| formula | space group | case | theory | remark | highest zone-center phonon frequency [cm-1] |
|---|---|---|---|---|---|
| WMoSc2Mg2O8 | C2/m, No. 12 | P = 5 GPa | DFT-PBEsol | not the ground state; without LO-TO splitting | 689 |